Simulation summary

CoNiW2As4 [P-3m1] by SevenNet-l3i5 (machine-learned potential) => average volume per atom 15.3 Å³ per atom
Y-Cu-Au compound Y₂CuAu [Fm3̄m], on the lattice of Y2CuGa by PET-OMat-S (machine-learned potential) (remark: without LO-TO splitting) => highest Γ-point phonon frequency 154 cm-1
Nb-V-Rh compound Nb₂VRh [P4/mmm] by RPA@r2SCAN => formation energy from the elements -0.24 eV per atom
calcium lanthanum aluminum silicide (CaLaAl₂Si₂) [P3̄m1] by PET-OMAD-S (machine-learned potential) (remark: without LO-TO splitting) => highest Γ-point phonon frequency 424 cm-1
Li₂TlSbO₄ [I4̄2m] by DFT (r2SCAN) => effective mass of electrons 0.98 m0
tetragonal zinc diphosphide, +1% biaxial strain in the (001) plane by DFT (r2SCAN) => unit cell dimension a 5.110 Å, unit-cell parameter c 18.30 Å, density ρ 3.540 g cm⁻³, average nearest-neighbor distance 2.237 Å, minimum first-shell coordination distance d_min of P 2.178 Å, first-shell P bond distance (max.) 2.412 Å [observed: unstrained ZnP2 (tetragonal, P41212): a = 5.08, c = 18.668 Å, density = 3.51 g/cm³]
rubidium zinc gallium bromide (RbZnGaBr₆) [P312], on the lattice of RbZnInBr6 by DFT (PBEsol) => theoretical smallest valence-to-conduction band gap at the same k-point 2.462 eV
Ti-Ga-Al compound Ti₃GaAl₂ [Cmmm] by DFT (PBEsol) => room-temperature resistivity 19.2 micro-ohm cm
AgGa₂PTe₂ [I4̄m2] by DFT (PBEsol) (remark: without LO-TO splitting) => highest Γ-point phonon frequency 323 cm-1
PSN [R3̄] by DFT (r2SCAN) => effective mass of electrons 0.80 m0
Ca4BiTe2I [I4/mmm] by DFT (LDA) => hole conductivity effective mass (directional harmonic mean) 0.332 m0, Hill-averaged shear modulus GH 25.36 GPa, aggregate Young's modulus Y (VRH) 62.54 GPa, elastic stiffness c11 96.72 GPa, elastic stiffness c12 12.98 GPa
Sn₄Pb₂SiC [I4̄] by MS2 => electronic density of states near the Fermi level (within about 0.4 eV) 0.195 states/eV per atom